Simulation summary

Task: estimate the B2GP-PLYP-D3(BJ)//ωB97X-D3(BJ) result for the gas-phase dissociation InMe(OSiMe3) → In(OSiMe3) + CH3 (remark: not checked against measurements).
Answer: BDE(0 K) 0.45 eV

Q: What does r²SCAN-D4//ωB97X-D3(BJ) give for the gas-phase dissociation CuCp(OH) → Cu(OH) + Cp (remark: not checked against measurements; the double hybrid and the other functionals disagree)?
A: The BDE(0 K) is 2.49 eV.

Task: estimate the PBE0-D3(BJ)//ωB97X-D3(BJ) result for the removal of one chlorine atom from an isolated TiCl4(OH2) molecule to leave TiCl3(OH2) (remark: not checked against measurements).
Answer: BDE(0 K) 3.21 eV

Q: What does r²SCAN-D4//ωB97X-D3(BJ) give for the removal of one chlorine atom from an isolated InCl2 molecule to leave InCl (remark: not checked against measurements)?
A: The BDE(0 K) is 2.05 eV.

Task: estimate the PBE0-D3(BJ)//ωB97X-D3(BJ) result for cleavage of the Y(SiH3)2–SiH3 bond in gas-phase Y(SiH3)3 (remark: not checked against measurements).
Answer: BDE(0 K) 2.37 eV

Task: estimate the PBE0-D3(BJ)//ωB97X-D3(BJ) result for the gas-phase dissociation HfF2(NMe2)2 → HfF2(NMe2) + NMe2 (remark: not checked against measurements).
Answer: BDE(0 K) 3.87 eV

Task: estimate the PBE0-D3(BJ)//ωB97X-D3(BJ) result for the removal of one chlorine atom from an isolated WCl2Br2 molecule to leave WClBr2 (remark: not checked against measurements).
Answer: BDE(0 K) 3.89 eV

Task: estimate the r²SCAN-D4//ωB97X-D3(BJ) result for the gas-phase dissociation SbMe2 → SbMe + CH3 (remark: not checked against measurements).
Answer: BDE(0 K) 2.10 eV

Q: What does B2GP-PLYP-D3(BJ)//ωB97X-D3(BJ) give for the gas-phase dissociation In(CF3) → In + CF3 (remark: not checked against measurements)?
A: The BDE(0 K) is 2.43 eV.

Task: estimate the r²SCAN-D4//ωB97X-D3(BJ) result for the gas-phase dissociation CF2BrCF2Br → CF2BrCFBr + F (parent molecule: 1,2-dibromotetrafluoroethane) (remark: not checked against measurements).
Answer: BDE(0 K) 4.73 eV

Task: estimate the PBE0-D3(BJ)//ωB97X-D3(BJ) result for the gas-phase dissociation Htfac → tfac + H (parent molecule: trifluoroacetylacetone (enol), tfac: the neutral radical of the trifluoroacetylacetonato ligand) (remark: not checked against measurements).
Answer: BDE(0 K) 4.00 eV

Task: estimate the PBE0-D3(BJ)//ωB97X-D3(BJ) result for cleavage of the Mo(CO)2–C6H6 bond in gas-phase Mo(C6H6)(CO)2 (remark: not checked against measurements; a ground state's spin is unsure).
Answer: BDE(0 K) 2.89 eV

Task: estimate the ωB97M-V//ωB97X-D3(BJ) result for the removal of one chlorine atom from an isolated CoCl2(AsH3) molecule to leave CoCl(AsH3) (remark: not checked against measurements).
Answer: BDE(0 K) 3.53 eV

Q: What does PBE0-D3(BJ)//ωB97X-D3(BJ) give for the removal of one chlorine atom from an isolated SnClI2 molecule to leave SnI2 (remark: not checked against measurements)?
A: The BDE(0 K) is 2.17 eV.

Q: What does r²SCAN-D4//ωB97X-D3(BJ) give for the gas-phase dissociation Ge(OH)(Me-amd) → Ge(OH) + Me-amd (Me-amd: N,N'-dimethylacetamidinato) (remark: not checked against measurements)?
A: The BDE(0 K) is 3.52 eV.

Q: What does r²SCAN-D4//ωB97X-D3(BJ) give for the removal of one iodine atom from an isolated SiHI molecule to leave SiH (remark: not checked against measurements)?
A: The BDE(0 K) is 3.04 eV.

Q: What does CCSD(T)//ωB97X-D3(BJ) give for the removal of one hydrogen atom from an isolated GeH(NH2)2 molecule to leave Ge(NH2)2 (remark: not checked against measurements)?
A: The BDE(0 K) is 1.16 eV.

Task: estimate the CCSD(T)//ωB97X-D3(BJ) result for the gas-phase dissociation SbEt2 → SbEt + C2H5 (remark: not checked against measurements).
Answer: BDE(0 K) 2.08 eV

Q: What does r²SCAN-D4//ωB97X-D3(BJ) give for the removal of one oxygen atom from an isolated HfOBr2 molecule to leave HfBr2 (remark: not checked against measurements)?
A: The BDE(0 K) is 7.51 eV.

Q: What does B2GP-PLYP-D3(BJ)//ωB97X-D3(BJ) give for the gas-phase dissociation Ir(thd)(CO)2 → Ir(thd)(CO) + CO (thd: 2,2,6,6-tetramethyl-3,5-heptanedionato) (remark: not checked against measurements)?
A: The BDE(0 K) is 3.17 eV.

Task: estimate the PBE0-D3(BJ)//ωB97X-D3(BJ) result for the gas-phase dissociation TiF2(NMe2) → TiF2 + NMe2 (remark: not checked against measurements).
Answer: BDE(0 K) 3.58 eV

Q: What does ωB97M-V//ωB97X-D3(BJ) give for the gas-phase dissociation OsO → Os + O (remark: not checked against measurements; a ground state's spin is unsure; spin-contaminated; lacks the spin-orbit correction)?
A: The BDE(0 K) is 4.74 eV.

Q: What does ωB97M-V//ωB97X-D3(BJ) give for cleavage of the SnH–NH2 bond in gas-phase SnH(NH2) (remark: not checked against measurements)?
A: The BDE(0 K) is 3.17 eV.

Q: What does r²SCAN-D4//ωB97X-D3(BJ) give for the removal of one chlorine atom from an isolated SbCl3(NH3) molecule to leave SbCl2(NH3) (remark: not checked against measurements)?
A: The BDE(0 K) is 3.48 eV.